{"formula": "trigonal Ga3NPAs", "sg": "P3m1", "case": "at a pressure of 10 GPa", "xc": "PBEsol", "remark": "doubtful", "electrical resistivity at 300 K [μΩ-cm]": 70}